DFT results

cubic KBaAs (potassium barium arsenide) (F4̄3m) | PET-OMat-S (machine-learned potential) | Hill shear modulus: 7.85 GPa | Hill-averaged Young's modulus: 20.82 GPa | elastic stiffness c11: 38.07 GPa | elastic stiffness c12: 10.90 GPa | elastic stiffness c44: 5.35 GPa | isotropic Poisson ratio (VRH): 0.326
monoclinic RbK₂TlCl₄ (rubidium potassium thallium chloride) (P2/m) | GGA-PBEsol | Hill shear modulus: 9.02 GPa | Hill-averaged Young's modulus: 23.38 GPa | isotropic Poisson ratio (VRH): 0.295 | polycrystalline longitudinal sound velocity: 3.057 km/s | polycrystalline shear wave velocity: 1.648 km/s
orthorhombic Gd-Mn-Ni compound Gd₂MnNi₂ (Immm) | MACE-MPA-0 (machine-learned potential) (remark: doubtful: it relaxed to a cell whose proportions differ from the given one's by over 8%) | Hill shear modulus: 23.52 GPa | Hill-averaged Young's modulus: 63.40 GPa | isotropic Poisson ratio (VRH): 0.348 | polycrystalline longitudinal sound velocity: 3.460 km/s | polycrystalline shear wave velocity: 1.672 km/s | elastic Debye temperature θD: 208.9 K
monoclinic Cd₂HgZnTe₄ (cadmium mercury zinc telluride) (Pm) | Stillinger-Weber (force field) | Hill shear modulus: 18.93 GPa | Hill-averaged Young's modulus: 49.85 GPa | frequency of the highest optical mode at Γ in the computed cell: 253.5 1/cm | E_mix (ref. Cd₃ZnTe₄ and Hg₃ZnTe₄, both Amm2): -0.027 meV/atom | isotropic Poisson ratio (VRH): 0.317 | polycrystalline longitudinal sound velocity: 3.320 km/s
rhombohedral Rb₃WO₃F₃ (R3) | optB88-vdW | Hill shear modulus: 10.57 GPa | Hill-averaged Young's modulus: 29.03 GPa | elastic stiffness c11: 56.96 GPa | elastic stiffness c12: 39.63 GPa | elastic stiffness c13: 28.99 GPa
triclinic ScInTeS₅ (P1) | PET-MAD-S 1.6 (machine-learned potential) | Hill shear modulus: 9.81 GPa | Hill-averaged Young's modulus: 24.94 GPa | isotropic Poisson ratio (VRH): 0.271 | polycrystalline longitudinal sound velocity: 3.079 km/s | polycrystalline shear wave velocity: 1.727 km/s | elastic Debye temperature θD: 187.9 K
monoclinic Nb-Co-Rh compound Nb₁₀CoRh (C2/m) | SevenNet-l3i5 (machine-learned potential) | Hill shear modulus: 23.70 GPa | Hill-averaged Young's modulus: 68.18 GPa | frequency of the highest optical mode at Γ in the computed cell: 208.4 1/cm | isotropic Poisson ratio (VRH): 0.438 | polycrystalline longitudinal sound velocity: 5.005 km/s | polycrystalline shear wave velocity: 1.658 km/s
monoclinic Al₃SbS₄Se₂ (Cm) | SevenNet-0 (machine-learned potential) | Hill shear modulus: 10.65 GPa | Hill-averaged Young's modulus: 27.23 GPa | isotropic Poisson ratio (VRH): 0.279 | polycrystalline longitudinal sound velocity: 3.367 km/s | polycrystalline shear wave velocity: 1.866 km/s | elastic Debye temperature θD: 207.4 K
Ba2O8IBr3 (C2) | SevenNet-l3i5 (machine-learned potential) (remark: doubtful: the cell is unstable against strain in DFT) | Hill shear modulus: 8.86 GPa | Hill-averaged Young's modulus: 22.49 GPa | isotropic Poisson ratio (VRH): 0.269 | polycrystalline longitudinal sound velocity: 2.643 km/s | polycrystalline shear wave velocity: 1.486 km/s | elastic Debye temperature θD: 173.8 K
monoclinic Na₂ZnSnSe₂S₂ (C2) | GGA-PBEsol | Hill shear modulus: 6.19 GPa | Hill-averaged Young's modulus: 17.30 GPa | frequency of the highest optical mode at Γ in the computed cell: 322.7 1/cm | E_mix (ref. Na₂ZnSnS₄ and Na₂ZnSnSe₄, both I4̄2m): 1.755 meV/atom | isotropic Poisson ratio (VRH): 0.397 | polycrystalline longitudinal sound velocity: 3.174 km/s
rhombohedral CaYSbS (R3m) | PET-OMAD-S (machine-learned potential) | Hill shear modulus: 34.72 GPa | Hill-averaged Young's modulus: 86.43 GPa | elastic stiffness c11: 95.77 GPa | elastic stiffness c12: 30.61 GPa | elastic stiffness c13: 40.54 GPa | elastic stiffness c33: 93.55 GPa
monoclinic Mg₃Zn₃S₂Se₄ (Cm) | SevenNet-l3i5 (machine-learned potential) | Hill shear modulus: 18.39 GPa | Hill-averaged Young's modulus: 49.42 GPa | isotropic Poisson ratio (VRH): 0.344 | polycrystalline longitudinal sound velocity: 4.555 km/s | polycrystalline shear wave velocity: 2.221 km/s | elastic Debye temperature θD: 257.2 K
monoclinic ScInAl₂N₄ (scandium indium aluminum nitride) (C2/m) | PET-OMat-S+D3(BJ) (machine-learned potential) | Hill shear modulus: 145.6 GPa | Hill-averaged Young's modulus: 358.4 GPa | isotropic Poisson ratio (VRH): 0.231 | polycrystalline longitudinal sound velocity: 8.638 km/s | polycrystalline shear wave velocity: 5.111 km/s | elastic Debye temperature θD: 781.2 K
monoclinic InB₃As₂SbP (Pm) | PET-MAD-S 1.6 (machine-learned potential) | Hill shear modulus: 38.92 GPa | Hill-averaged Young's modulus: 99.41 GPa | isotropic Poisson ratio (VRH): 0.277 | polycrystalline longitudinal sound velocity: 5.065 km/s | polycrystalline shear wave velocity: 2.812 km/s | elastic Debye temperature θD: 349.6 K
tetragonal Ca₂La₄Mn₂ON (I4/mmm) | PET-OMat-S (machine-learned potential) | Hill shear modulus: 28.97 GPa | Hill-averaged Young's modulus: 73.42 GPa | elastic stiffness c11: 96.78 GPa | elastic stiffness c12: 39.09 GPa | elastic stiffness c13: 33.33 GPa | elastic stiffness c33: 73.55 GPa
hexagonal Ca₂AuCuP₂ (calcium gold copper phosphide) (P6̄m2) | SevenNet-0 (machine-learned potential) | Hill shear modulus: 22.78 GPa | Hill-averaged Young's modulus: 62.16 GPa | elastic stiffness c11: 137.3 GPa | elastic stiffness c12: 96.13 GPa | elastic stiffness c13: 43.82 GPa | elastic stiffness c33: 88.65 GPa
cubic Sr-Mg-In compound SrMg₂In (F4̄3m) | LDA | Hill shear modulus: 22.14 GPa | Hill-averaged Young's modulus: 55.61 GPa | elastic stiffness c11: 55.65 GPa | elastic stiffness c12: 29.17 GPa | elastic stiffness c44: 31.24 GPa | isotropic Poisson ratio (VRH): 0.256
rhombohedral CdGaSbS (R3m) | PET-MAD-S 1.6 (machine-learned potential) | Hill shear modulus: 23.86 GPa | Hill-averaged Young's modulus: 61.94 GPa | elastic stiffness c11: 87.37 GPa | elastic stiffness c12: 32.74 GPa | elastic stiffness c13: 30.40 GPa | elastic stiffness c33: 98.34 GPa
tetragonal Ta₃Si₄ (tantalum silicide) (I4/mmm) | PET-OMat-S (machine-learned potential) | Hill shear modulus: 98.59 GPa | Hill-averaged Young's modulus: 248.8 GPa | elastic stiffness c11: 238.4 GPa | elastic stiffness c12: 147.0 GPa | elastic stiffness c13: 117.4 GPa | elastic stiffness c33: 332.4 GPa
Y2AlGaW2O12 (P-3) | GGA-PBEsol | Hill shear modulus: 70.75 GPa | Hill-averaged Young's modulus: 172.7 GPa | elastic stiffness c11: 239.3 GPa | elastic stiffness c12: 78.17 GPa | elastic stiffness c13: 42.26 GPa
tetragonal CsLiS (cesium lithium sulfide) (P4/nmm) | PET-OMAD-S (machine-learned potential) | Hill shear modulus: 15.84 GPa | Hill-averaged Young's modulus: 38.24 GPa | elastic stiffness c11: 46.69 GPa | elastic stiffness c12: 12.36 GPa | elastic stiffness c13: 14.33 GPa | elastic stiffness c33: 26.35 GPa
hexagonal BaLiSi (barium lithium silicide) (P6₃/mmc) | PET-OMat-S (machine-learned potential) (remark: doubtful: it relaxed to a cell whose proportions differ from the given one's by over 8%) | Hill shear modulus: 10.83 GPa | Hill-averaged Young's modulus: 28.70 GPa | elastic stiffness c11: 46.91 GPa | elastic stiffness c12: 19.08 GPa | elastic stiffness c13: 23.18 GPa | elastic stiffness c33: 27.98 GPa
InGa2BAs2P2 (Cm) | GGA-PBEsol | Hill shear modulus: 48.50 GPa | Hill-averaged Young's modulus: 121.2 GPa | frequency of the highest optical mode at Γ in the computed cell: 624.7 1/cm | E_mix (ref. InGa₂BAs₄ and InGa₂BP₄, both Cm): -2.663 meV/atom | isotropic Poisson ratio (VRH): 0.249 | estimated Vickers hardness (empirical correlation): 7.324 GPa
Rb2Pt3Se4 (Fmmm) | PET-OMat-S (machine-learned potential) | Hill shear modulus: 5.76 GPa | Hill-averaged Young's modulus: 15.69 GPa | isotropic Poisson ratio (VRH): 0.361 | polycrystalline longitudinal sound velocity: 1.982 km/s | polycrystalline shear wave velocity: 0.924 km/s | elastic Debye temperature θD: 100.5 K
In4Al2NSb5 (Pm) | MACE-MPA-0 (machine-learned potential) | Hill shear modulus: 18.64 GPa | Hill-averaged Young's modulus: 49.35 GPa | isotropic Poisson ratio (VRH): 0.324 | polycrystalline longitudinal sound velocity: 3.689 km/s | polycrystalline shear wave velocity: 1.883 km/s | elastic Debye temperature θD: 202.4 K
monoclinic Pt-Pd-Au compound Pt₈Pd₃Au (C2/m) | EAM (force field) | Hill shear modulus: 55.70 GPa | Hill-averaged Young's modulus: 155.9 GPa | frequency of the highest optical mode at Γ in the computed cell: 194.2 1/cm | E_mix (ref. Pt₂Pd and Pt₂Au, both I4/mmm): -0.542 meV/atom | isotropic Poisson ratio (VRH): 0.399 | polycrystalline longitudinal sound velocity: 4.174 km/s
Ta5Pt (Cmmm) | EAM (force field) | Hill shear modulus: 61.26 GPa | Hill-averaged Young's modulus: 165.9 GPa | isotropic Poisson ratio (VRH): 0.354 | polycrystalline longitudinal sound velocity: 3.985 km/s | polycrystalline shear wave velocity: 1.896 km/s | elastic Debye temperature θD: 242.9 K
MgCd5S4Te2 (P1) | PET-MAD-S 1.6 (machine-learned potential) | Hill shear modulus: 15.58 GPa | Hill-averaged Young's modulus: 42.39 GPa | isotropic Poisson ratio (VRH): 0.361 | polycrystalline longitudinal sound velocity: 3.852 km/s | polycrystalline shear wave velocity: 1.798 km/s | elastic Debye temperature θD: 198.8 K
tetragonal In₄NP₂As (P4̄m2) | GFN1-xTB (tight binding) | Hill shear modulus: 20.35 GPa | Hill-averaged Young's modulus: 55.21 GPa | elastic stiffness c11: 99.13 GPa | elastic stiffness c12: 41.21 GPa | elastic stiffness c13: 51.99 GPa | elastic stiffness c33: 88.36 GPa
monoclinic Mg₂BeTe₃ (magnesium beryllium telluride) (Cc) | MACE-MPA-0 (machine-learned potential) | Hill shear modulus: 18.12 GPa | Hill-averaged Young's modulus: 48.40 GPa | isotropic Poisson ratio (VRH): 0.336 | polycrystalline longitudinal sound velocity: 4.257 km/s | polycrystalline shear wave velocity: 2.118 km/s | elastic Debye temperature θD: 227.3 K
CaTaIr2Al (I-4m2) | PET-OMat-S (machine-learned potential) | Hill shear modulus: 41.24 GPa | Hill-averaged Young's modulus: 112.3 GPa | elastic stiffness c11: 169.6 GPa | elastic stiffness c12: 111.5 GPa | elastic stiffness c13: 111.3 GPa | elastic stiffness c33: 221.2 GPa
trigonal RbKCsRhH₆ (P3m1) | PET-OMAD-S (machine-learned potential) | Hill shear modulus: 8.00 GPa | Hill-averaged Young's modulus: 19.35 GPa | elastic stiffness c11: 22.48 GPa | elastic stiffness c12: 8.64 GPa | elastic stiffness c13: 2.08 GPa | elastic stiffness c33: 29.27 GPa